Computed values

r2SCAN+rVV10 gives perovskite SrTiO3:Hf (7 Hf_Ti per 8 f.u.) (1 SQS cell, stress = 0) (remark: not checked against measurements) a ΔE_f w.r.t. 0.125 SrTiO3 + 0.875 SrHfO3 (both perovskite) of 37.3 meV per formula unit.